A Ga atom (bonded to 5 O; 3.70 Å from the defect) at an O vacancy (charge 0; the missing O was bonded to 3 In and 1 Ga; nearest metals In at 1.9 Å, In at 2.1 Å, In at 2.4 Å, Ga at 2.4 Å and Ga at 3.7 Å) in a-InGaZnO (In:Ga:Zn = 3:2:1) was studied in r²SCAN (remark: such values missed their lab check; a learned potential made the glass; it may ionize in a larger cell), where its quadrupole coupling C_Q of ⁷¹Ga equals -22.6 MHz and its field-gradient asymmetry η equals 0.37.
Within PBEsol on r2SCAN geometries, vacancy-mediated hafnium diffusion in Ni₂Al₃ in #164 (substitutional on the Al site, paired with V_Al) (remark: the same calculation in r2SCAN missed its lab check; an upper bound) is found to have an activation energy of diffusion at a fixed vacancy concentration of 0.41 eV.
The etch step *NH2 + *NH → *N + NH3(g) (NH3 forming from NH2 and a neighbouring NH; once the site has reacted with 3 HBr) on pristine GaN(101̄0) (A_cell = 0.99 nm²) was studied in rev-vdW-DF2//r2SCAN+rVV10 (remark: not checked against measurements; a better way to the gas may need less; a higher saddle may lie on the way; includes a rearrangement after desorption; the initial surface may have a lower form), where its overall barrier (largest rise from any state to a later one, desorption included) equals 3.57 eV.
F-43m GaAs containing 3.4×10²⁰ cm⁻³ of Pb_Ga defects (1.56% of Ga sites) (non-SOC calculation, ordered array of neutral impurities, host at its undoped r2SCAN lattice constants) was studied in TASK on r2SCAN geometries (remark: not checked against measurements), where its energy of the conduction valley at L relative to the band edge (undoped host) equals 0.338 eV.
the reaction Ni(CH2CHCH2)(Cp)* → Ni(cyclo[CCHCHCHCH])(CH2CHCH2)* + H* on Ni-terminated δ-Ni2Si(100) (axes b < a < c) precovered with 1.9 CH2CHCH2 per nm² (slab cell with a surface area of 1.05 nm²) was studied in rev-vdW-DF2 (remark: this method missed its lab check on clean surfaces' barriers; the barrier may be too high, as the path starts above the reactants' lowest state), where its energy of the transition state relative to the gas-phase reactant equals -0.81 eV.
Within detailed balance with unit sticking on rev-vdW-DF2, Si2H6 adsorbed on Si/Ti-terminated Ti5Si3(0001) (remark: this method missed its lab check on binding energies; the program warned about an electronic state) is found to have a log10 of the desorption rate constant in s⁻¹ (200 °C) of -10.0, a log10 of the desorption rate constant in s⁻¹ (300 °C) of -5.3 and a log10 of the desorption rate constant in s⁻¹ (400 °C) of -2.1.
The reaction Zr-O + H2S → Zr-SH + H-O of one molecule with one Zr-O bond in glassy ZrO₂ (site: one bond selected for low TS energy, length: 2.23 Å, attacked Zr neighbours: 6 O, leaving O neighbours: 4 Zr, angles to the bond at O: 96°, 100°, 121°) was studied in r2SCAN+rVV10 (remark: barely checked against measurements; a learned potential made the glass; other bonds change too; probably about 0.2 eV too low, to judge by coupled cluster on molecules; the search is unsure in glasses with a metal; includes the molecule's move from another atom, where it may react more easily; the attacked bond doesn't fully break), where its activation barrier (from the molecule's lowest state beside the bond) equals 0.18 eV.
gaseous RhCp(vtms) (name: (cyclopentadienyl)(vinyltrimethylsilane)rhodium) was studied in ωB97M-V//ωB97X-D3(BJ), where its change in the cation's energy on relaxing from the neutral's geometry equals -0.34 eV.
Within DD-PBE0 on HSE06 geometries, Mn on Ti's site in tetragonal SrTiO3 in I4/mcm (charge 0, spin 3/2, about C1 symmetry, nucleus: Sr with 12 O at 2.67 to 2.88 Å, 3.34 Å from the atom with the most spin, mean of 6 alike) (remark: some of the distortion may be the host's own; its structure isn't quite that of the measured centre) is found to have a quadrupole coupling eQVzz/h of ⁸⁷Sr of 2.53 MHz and a net spin on the atom (in its Voronoi cell) of 0.002 electrons.
A surface Ge atom (bonded to 3 Ge, and to Zr of the adsorbate; 0.4 Å below the adsorbate-free surface's top heavy atom; one of 2 alike) beside the adsorbed product of the step ZrCl4 → ZrCl3* + Cl* on clean (100) surface of germanium with p(2×2) ordering of buckled dimers (θ = 0.78 nm⁻²) was studied in r2SCAN on r2SCAN+rVV10 geometries (remark: the product may have lower forms), where its Bader charge of Ge (ground state) equals -0.22 e, its Bader charge of Ge (with the core hole, counting its charge) equals -0.49 e and its range of the initial-state Ge 3d5/2 shifts over the like atoms (highest less lowest) equals 0.08 eV.
outward H migration at the Al-terminated (110) surface of TiAl in its γ phase (indices of the four-atom cell, the most weakly bound atom of an adsorbed layer of 10.2 H atoms/nm² (7 per cell), with the others left on the surface, from its most stable site 2.15 to 5 Å deep to that up to 2.15 Å deep, no tunneling) was studied in BEEF-vdW + harmonic transition-state theory on rescaled rev-vdW-DF2 geometries and vibrations (remark: not checked against measurements), where its log10 of the rate constant in s⁻¹ (200 °C) equals 6.6, its log10 of the rate constant in s⁻¹ (300 °C) equals 7.7 and its log10 of the rate constant in s⁻¹ (400 °C) equals 8.4.
Within DD-PBE0 on HSE06 geometries, the V_O–Hᵢ pair in theta-Al₂O₃ (charge 0, spin 1/2, on the O site with 3 Al at a mean 1.79 Å, about Cs symmetry, nucleus: Al with 3 O at 1.76 to 1.80 Å and 1 H at 1.93 Å, with the most spin, mean of 2 alike) (remark: this charge is never the stable one) is found to have a quadrupole coupling eQVzz/h of ²⁷Al of 14.3 MHz and a net spin on the atom (in its Voronoi cell) of 0.243 electrons.
Within r2SCAN+rVV10, Al-doped tetragonal (P42/nmc) ZrO₂ with Al on 12.5% of cation sites and compensating vacancies on 3.12% of O sites (0% biaxial strain relative to the polar phase's (001) plane, lowest-energy orientation for this phase, one Zr₂₈Al₄O₆₂ SQS cell) (remark: this method missed its lab check; the tetragonal cell is distorted, and is tetragonal only on average) is found to have an energy relative to the monoclinic film of -12.5 meV per formula unit.
V_O near the a-HfO₂/a-In₂O₃ interface (within a-HfO₂, 5.4 Å beyond interface 1, first shell of 2 Hf) was studied in TASK (remark: one site in one model; a nearby site is lower; a lower state of another sort isn't counted; not converged with the cell's size; a lower structure may be missing; the same calculation in HSE06 missed its lab check), where its effective correlation energy U (charge +1) equals -0.41 eV.
Within CCSD(T)//ωB97X-D3(BJ), gaseous TaCl3(NMe2) (name: trichloro(dimethylamido)tantalum) (remark: not checked against measurements; a ground state's spin is unsure) is found to have an adiabatic electron affinity of 1.16 eV and an anion vertical detachment energy of 1.72 eV.
Within r2SCAN+rVV10, the TiN(100) surface carrying 8.4 adsorbed iodine atoms per nm², with no adsorbates beforehand (0.71 nm² slab cell) (remark: from a provisional projection) is found to have a mean ICOHP of the intact back bonds to N before the modification (surface Ti bonded to 1 I of the added atoms) of -3.52 eV and a mean ICOHP of the intact back bonds to N after the modification (surface Ti bonded to 1 I of the added atoms) of -3.34 eV.
Wᵢ in GaAs (charge +1, spin 1/2, about C3v symmetry, nucleus: Ga with 4 As at 2.44 to 2.48 Å, 4.68 Å from the atom with the most spin, mean of 6 alike) was studied in DD-PBE0 on HSE06 geometries, where its net spin on the atom (in its Voronoi cell) equals 0.001 electrons.
the intermediate in the aqueous cleavage of the Ge-F bond of Ge(OH)3-F by HF (3 further explicit waters, etchant at 1 mol/L, associative path; at this point: adduct) was studied in ωB97M-V/SMD//B3LYP-D4, where its Ge-F Wiberg bond order (bond to the leaving group) equals 0.47, its intrinsic atomic orbital charge on the central Ge equals 1.81 e and its intrinsic atomic orbital charge on the leaving F equals -0.61 e.
The reaction Pd(acac)* + Cl* + Hacac(g) → Pd(acac)2* + HCl(g) at a top Pd atom (originally bonded to 4 Cl) on α-PdCl2(110) (1.55 nm² cell) was studied in r2SCAN+rVV10 (remark: not checked against measurements; a state may be metastable), where its reaction energy of the ligand's uptake equals 0.20 eV.
The Ge_Si–Hf_Si pair in beta-Si₃N₄ in #176 (charge -1, spin 1/2, about C1 symmetry, nucleus: Si with 4 N at 1.72 to 1.74 Å, 4.61 Å from the atom with the most spin) was studied in r2SCAN on HSE06 geometries (remark: this charge is never the stable one), where its net spin on the atom (in its Voronoi cell) equals 0.021 electrons.
A Zn atom (bonded to 4 O; to 5 O without the defect; 3.98 Å from the defect) at interstitial H (charge -1; as a hydroxyl; nearest metals In at 2.4 Å, In at 2.7 Å, In at 2.7 Å, In at 3.3 Å and In at 3.4 Å) in a-InZnO (In:Zn = 2:1) was studied in r²SCAN (remark: not checked against measurements; a learned potential made the glass; it may ionize in a larger cell; metals trap two of the electrons, and in HSE06 such forms are almost never as stable as charge +1; without the cell's charged background, about 0.2 eV higher per unit of positive charge; with the core hole its sign may differ), where its initial-state Zn 1s binding-energy shift (relative to its element's mean in the defect-free film) equals 0.69 eV and its initial-state Zn 1s binding-energy shift (relative to the same atom without the defect) equals 0.53 eV.
Within r2SCAN+rVV10, Zn_3/α-cristobalite SiO₂(101) with 4.9 single Si–OH groups per nm² (best structure from the search, no reaction with the substrate) (remark: this method missed its lab check) is found to have a binding energy per atom against isolated adatoms (positive if bound) of 0.16 eV, an energy to detach one atom as an isolated adatom of 0.34 eV, an energy per atom relative to the bulk metal of 1.37 eV and a binding energy per atom against free atoms (positive if bound) of 0.32 eV.
Within ωB97M-V//ωB97X-D3(BJ), the gas-phase dissociative electron attachment e⁻ + InCl2(hfac) → InCl(hfac) + Cl⁻ (hfac: hexafluoroacetylacetonato) (remark: not checked against measurements) is found to have a thermochemical threshold energy at 0 K of 0.30 eV.
(001)-oriented polar orthorhombic Hf₀.₅Zr₀.₅O₂ (space group Pca2_1) between short-circuited titanium-terminated TiN(111) electrodes (8 cation planes thick, ordered alloy, rock-salt TiN strained to fit the film, single domain, polarization counted from cubic fluorite, with Ge in place of all the outermost cations at its top interface) was studied in LDA on r2SCAN+rVV10 geometries (remark: not checked against measurements; an interface reacted; such voltages were far off in lab checks, mostly with the wrong sign), where its built-in voltage (top electron barrier minus bottom, at zero displacement field) equals 1.44 V.